Simulation summary

Na3CaMg5Al3P8 [P1, #1]
functional: r²SCAN
shear modulus: 35 GPa
Young's modulus: 85 GPa

Ti2InN [P63/mmc]
functional: r²SCAN
shear modulus: 97 GPa
Young's modulus: 239 GPa

Ca7Mn8Si17O48 [P1], element: Mn
functional: PBEsol+U+V (U and V by linear response)
largest moment of an atom by PBEsol+U+V: 4.22 μB

Ca16Hf15TeO48 [P1]
functional: r²SCAN
volume: 12.8 Å³ per atom

Co5Ni [P-62m]
functional: r²SCAN
volume: 10.6 Å³ per atom

wurtzite-kesterite Ag2ZnSnS4
functional: HSE06
calculated least direct gap: 1.77 eV
calculated band gap with spin-orbit coupling: 1.76 eV

La10Bi8O27 [P1, #1]
functional: HSE06
energy of the cheapest swap of two unlike atoms: 0.59 eV

Ni3Rh2O6 [C2/m, #12]
functional: r2SCAN+U
largest atomic moment: 1.69 μB
magnetisation: 0.00 T
lead of parallel spins over the best other order: -38.6 meV per magnetic atom